Simulation summary

[transition-state theory on RPBE with r2SCAN+rVV10's prefactor] individual Co atom on the (100) surface of Cu (remark: the same calculation in r2SCAN+rVV10 missed its lab check on barriers): rate constant k_hop(25 °C) per path, easiest direction = 780 s⁻¹, rate constant k_hop(100 °C) per path, easiest direction = 68000 s⁻¹, rate constant k_hop(250 °C) per path, easiest direction = 1.1e+07 s⁻¹, rate constant k_hop(400 °C) per path, easiest direction = 1.9e+08 s⁻¹